DFT results

hybrid DFT (HSE06) predicts that a hydrogen atom occupying an oxygen lattice site in rocksalt barium oxide (space group Fm-3m, no. 225) (on 1 of 16 sublattice sites) has a calculated largest energy gap near the Fermi level of 3.231 eV and a calculated gap between the highest occupied and lowest unoccupied levels of 0.000 eV. As measured, undoped BaO (Fm-3m) has a band gap of 4.2 eV (single crystal).
DFT (r2SCAN) gives the (11-20) surface of MgSn2As2 (space group R-3m) (4.0 Å film) a mean nearest-neighbour distance of 2.628 angstrom, a separation of the film's two opposite outermost atomic planes of 2.150 angstrom and a shortest interatomic distance d_min of 2.622 angstrom.
DFT (r2SCAN) gives the (001) surface plane of Ru6 Ta5 Zr1 (space group P2/m, no. 10) (6.8 Å thick layer) an E_surf of 2.4 J/m².
DFT (r2SCAN) gives Al4 Cu3 Mn1 (space group P4/mmm, no. 123) an electronic density of states near the Fermi level (within about 0.4 eV) of 0.273 states/eV per atom, a spin polarization near EF of -16.81 % and a maximum spin magnetic moment on a single atom of 3.078 μ_B.
SevenNet-l3i5 (machine-learned potential) predicts that Co1 Hf2 Zr1 (space group Cmc21, no. 36) has a mean atomic volume of 19 Å³/atom.
DFT-PBEsol gives Cd substituting for Na (site 1 of 2) in KNa2SbCl6 (space group R3) (1 in 8) an a of 7.146 angstrom, a c lattice constant of 19.03 angstrom, an average nearest-neighbor distance at the 6-coordinate dopant site of 2.627 angstrom and a ΔV_atom/V_atom of -0.266 %.
DFT-PBEsol gives the (110) surface plane of Al2 Fe1 Ru1 (space group Fm-3m, no. 225) (4.1 Å thick layer) a mean nearest-neighbour distance of 2.576 angstrom, a separation of the film's two opposite outermost atomic planes of 2.651 angstrom and a shortest interatomic distance d_min of 2.569 angstrom.
DFT (r2SCAN) gives a vanadium atom occupying a titanium lattice site in Cr3Si-type Ti3Pt (on 1 of 24 sublattice sites) an electronic density of states near the Fermi level (within about 0.4 eV) of 1.109 states/eV per atom.
HSEsol+SOC gives the (110) surface of half-Heusler ZrNiGe (space group F-43m) (4.1 Å film) a calculated Eg^dir of 0.659 eV.
rev-vdW-DF2 gives a mercury atom occupying a silver lattice site in Ag1 Au1 C4 N4 (space group P2/c, no. 13) (on 1 of 4 sublattice sites) a total magnetic moment per cell of 1.001 μ_B and a maximum spin magnetic moment on a single atom of 0.398 μ_B.
SCAN+rVV10 predicts that a neutral calcium vacancy in Ca1 Mg2 S3 (space group Immm, no. 71) (30-atom supercell) (remark: doubtful: the moment doesn't fit the electron count, so bands are partly filled on this k-mesh) has a total magnetic moment per cell of 1.37 μ_B and a maximum spin magnetic moment on a single atom of 0.116 μ_B.
hybrid DFT (HSE06) predicts that the (101) surface of LaAuO (space group P4/nmm) (7.0 Å film) has a calculated Eg^dir of 1.194 eV.
DFT (LDA) predicts that a neutral aluminum vacancy in Ag1 Al3 Ge2 La3 (space group P31m, no. 157) (27-atom supercell) has an electronic density of states near the Fermi level (within about 0.4 eV) of 0.467 states/eV per atom.
DFT (r2SCAN) predicts that Hf1 Mo1 Si4 Ti4 (space group P4/m, no. 83) has a ρ_calc of 6.253 g/cc, a mean nearest-neighbour distance of 2.507 angstrom, an a of 6.705 angstrom, a c lattice constant of 3.416 angstrom, a mean Hf–neighbor distance (4 nearest neighbors) of 2.666 angstrom and a mean Ti–neighbor distance (4 nearest neighbors) of 2.587 angstrom.
DFT (r2SCAN) gives NiGaF6 (space group R-3) an electronic density of states near the Fermi level (within about 0.4 eV) of 0.084 states/eV per atom, a spin polarization near EF of -36.79 % and a maximum spin magnetic moment on a single atom of 2.248 μ_B.
DFT-PBEsol predicts that the (11-20) surface of BaMgCu2 (space group R-3m) (9.0 Å film) has an E_surf of 0.8 J/m².
DFT-PBEsol gives Zr substituting for In in chalcopyrite CuInS2 (space group I-42d) (1 in 8) (remark: doubtful: the moment doesn't fit the electron count, so bands are partly filled on this k-mesh) a total magnetic moment per cell of 0.778 μ_B and a maximum spin magnetic moment on a single atom of 0.290 μ_B.
DFT (r2SCAN) predicts that the (100) surface of Mg2Cd3S5 (space group Imm2) (8.1 Å film) has an electron affinity χ of 3.7 eV.
DFT-PBEsol gives the (100) surface of VRh2Pt (space group Ama2) (4.3 Å film) an electronic density of states near the Fermi level (within about 0.2 eV) of 1.423 states/eV per atom.
hybrid DFT (HSE06) gives a neutral aluminum-on-arsenic antisite defect (site 7 of 7) in Al2 As7 Ga1 In4 (space group P1, no. 1) (28-atom cell, chemical potentials of the pure elements) (remark: doubtful: it includes the strain energy of another functional's geometry) an E_form of 3.5 eV.
DFT (r2SCAN) predicts that a (10-11) film of Pt2PdIn4 (about 7 Å thick (on the ordered crystal's own axes)) (remark: doubtful) has an electronic density of states near the Fermi level (within about 0.2 eV) of 0.379 states/eV per atom.
TM predicts that a (10-10) thin film of Bi2 Ca6 Pd1 (about 7 Å thick, orientation given in the ordered crystal's axes, with magnesium in place of the outermost calcium) has a work function of 3.8 eV.
DFT (r2SCAN) gives B1 Ga1 Na2 O4 (space group I-4, no. 82) a mean atomic volume of 11 Å³/atom.
optB88-vdW gives an aluminum atom occupying a tin lattice site (next to 1 Pt and 1 Sn) in Pt1 Sn3 Sr3 (space group P-1, no. 2) (on 1 of 12 sublattice sites) an electronic density of states near the Fermi level (within about 0.4 eV) of 0.483 states/eV per atom.
DFT (r2SCAN) predicts that the (001) surface of Au6Ag5In (space group Immm) (6.1 Å film) has an electronic density of states near the Fermi level (within about 0.2 eV) of 0.358 states/eV per atom.
DFT (r2SCAN) predicts that Cu2 Ru1 Ta1 (space group I4/mmm, no. 139) has an electronic density of states near the Fermi level (within about 0.4 eV) of 0.361 states/eV per atom.
hybrid DFT (HSE06) predicts that neutral interstitial tin in Au1 Cu6 Sn5 (space group P-6m2, no. 187) (36-atom cell, chemical potentials of the pure elements) (remark: doubtful: it includes the strain energy of another functional's geometry) has an E_form of -0.4 eV.
DFT (r2SCAN) predicts that Al3 Ga1 In4 Sb8 (space group Fmm2, no. 42) has an a of 8.985 angstrom, a unit-cell parameter b of 8.985 angstrom and a c lattice constant of 25.49 angstrom.
DFT-PBEsol predicts that a neutral niobium vacancy in Al1 Co1 Nb1 Ni1 (space group F-43m, no. 216) (32-atom supercell) has a mean radial displacement of the defect's first coordination shell (positive outward) of -0.427 angstrom and a displacement d_max of the most displaced host atom of 0.967 angstrom.
DFT (r2SCAN) gives the (010) surface plane of KAsF6 (potassium hexafluoroarsenate) (space group C2/m, no. 12) (11.5 Å thick layer) a VBM depth below vacuum of 10.0 eV.
DFT (r2SCAN) predicts that Al9 Ni1 Pt3 Ti2 (space group R3, no. 146) has an electronic density of states near the Fermi level (within about 0.4 eV) of 0.462 states/eV per atom and a formation energy referenced to the P3m1 phases of PtNiAl3 and PtTiAl3 of 63.20 meV atom⁻¹.
HISS predicts that a neutral iridium vacancy in Cr3 Hf2 Ir1 (space group P63/mmc, no. 194) (36-atom supercell) has an electronic density of states near the Fermi level (within about 0.4 eV) of 0.574 states/eV per atom.